Compound; Space group; System; Functional; Result
Sc4HfRu; P4/mmm; W substituting for Sc (13-fold site), 1 in 16; r²SCAN+SOC; density of states within about 0.4 eV of the Fermi level 0.998 states/eV per atom
Bi4 Rh1; C2/m; neutral nitrogen at an interstitial site, 30-atom cell; r2SCAN meta-GGA; density of states within about 0.4 eV of the Fermi level 0.480 states/eV per atom
MoSi; P4/nmm; -; r²SCAN+SOC; density of states within about 0.4 eV of the Fermi level 0.337 states/eV per atom
TiV2MoN4; P3m1; neutral Ti vacancy, 32-atom cell; HSE06 hybrid DFT; density of states within about 0.4 eV of the Fermi level 0.291 states/eV per atom
Si6 Ta1 V2; C222; neutral tantalum vacancy, 36-atom cell; optB88-vdW; density of states within about 0.4 eV of the Fermi level 0.391 states/eV per atom
plutonium(III) hydride; P6_3/mmc; -; GAM; "density of states within about 0.4 eV of the Fermi level 1.155 states/eV per atom; spin polarisation near the Fermi level 99.84 %; largest spin moment on one atom 5.039 μB"
HfZrCS; P-6m2; F substituting for C, 1 in 8; vdW-DF-cx; density of states within about 0.4 eV of the Fermi level 0.306 states/eV per atom
C3 Hf5 N3 Zr1; Amm2; sulfur substitutional on nitrogen (next to 5 Hf and 1 Zr), 16.7% S; r2SCAN meta-GGA; density of states within about 0.4 eV of the Fermi level 0.215 states/eV per atom
Zr3SnN; Cmcm; Ti substituting for Sn, 1 in 6; r2SCAN meta-GGA; density of states within about 0.4 eV of the Fermi level 0.551 states/eV per atom
Ru2NiB2; P4/mbm; neutral B vacancy, 40-atom cell; HSE06 hybrid DFT; density of states within about 0.4 eV of the Fermi level 0.447 states/eV per atom
Zr2NbVN4; P1; -; DFT (PBEsol); density of states within about 0.4 eV of the Fermi level 0.336 states/eV per atom
Bi1 S2 Sc4; P2_1/m; arsenic substitutional on bismuth, 1 in 4; DFT-LDA; density of states within about 0.4 eV of the Fermi level 0.624 states/eV per atom